DFT results

DFT-LDA predicts that MnTiO3 in Imma (remark: not the ground state) has a net magnetic moment μ of 1.00 μ_B/atom. r²SCAN+rVV10 gives MgMnS2 in P-4m2, No. 115 a net magnetic moment μ of 0.00 μ_B/atom. PBE+U gives EuMn6Ge5Si in Cmcm a net magnetic moment μ of 0.36 μ_B/atom. PW91 gives MoReTe4 in P-6m2, No. 187 a net magnetic moment μ of 0.11 μ_B/atom.